| Formula | Space group | System | Method | Remark | Result |
|---|---|---|---|---|---|
| (11-20) Bi1 Na1 Te2 surface | R-3m, rhombohedral | 6.8 Å thick film | AM05 | doubtful: it includes the strain energy of another functional's geometry | surface energy 0.45 J/m² |
| (100) B2 Co1 Fe1 surface | Pmn21, orthorhombic | 4.5 Å thick film | WC | doubtful: it includes the strain energy of another functional's geometry | surface energy 3.48 J/m² |
| (11-20) ordered Mg0.25Zn0.75O surface | P3m1, trigonal | 8.2 Å thick film | HSE06@PBE | - | electron affinity 3.99 eV |
| (010) B1 Co1 Fe1 surface | Ima2, orthorhombic | 7.6 Å thick film | PET-OMat-S (machine-learned potential) | - | surface energy 3.23 J/m² |
| NiAl4 | I4/m | (001) surface, 3.9 Å film | revPBE | doubtful: it includes the strain energy of another functional's geometry | surface energy 0.88 J/m² |
| (10-10) C2 Ta1 Ti1 surface | R-3m, rhombohedral | 4.5 Å thick film | LDA | - | density of states within about 0.2 eV of the Fermi level 0.718 states/eV per atom |
| C2 Si1 Ta1 | P3m1, trigonal | substitutional As on the C site (next to 4 Ta), 1/16 substitution | PET-MAD-S 1.6 (machine-learned potential) | - | substitution energy 2.20 eV |
| (010) Nb1 O5 Ta1 surface | Cm, monoclinic | 7.7 Å thick film | PBE0@PBE | - | computed band gap 5.05 eV |
| (111) bcc iron surface | - | 7.2 Å thick film | GGA-PBEsol | doubtful | density of states within about 0.2 eV of the Fermi level 1.164 states/eV per atom; spin polarisation near the Fermi level -0.63 % |
| ordered In0.25Ga0.75Te | I-42m, tetragonal | - | GGA-PBE | - | formation energy -0.22 eV per atom |
| Ge2 Sb1 Sc1 Se5 | P3m1, trigonal | - | rev-vdW-DF2 | - | volume 24.1 Å³ per atom |
| C2 Pb1 Si1 | P-4m2, tetragonal | - | PBE0 | - | computed widest gap near the Fermi level 2.547 eV; computed gap between filled and empty levels 2.547 eV |
| In8As3PSb4 | P3m1 | - | GGA-PBEsol | - | computed band gap 0.00 eV |
| ZrSSe | P3m1 | sheet, 2 layers | HSE06@PBE | doubtful: the k-mesh, or the interpolation on it, may be too coarse | ionization potential 6.13 eV |
| lanthanum oxyselenide | P-3m1, trigonal | substitutional Ti on the La site, 1/12 substitution | r²SCAN | doubtful | net spin moment of the cell 0.695 μB; largest spin moment on one atom 0.366 μB |
| Ag1 Cu5 I6 | Pm, monoclinic | substitutional Te on the I site (site 1 of 6), 8.33% Te doping | GGA-PBE | - | computed widest gap near the Fermi level 1.022 eV; computed gap between filled and empty levels 0.000 eV |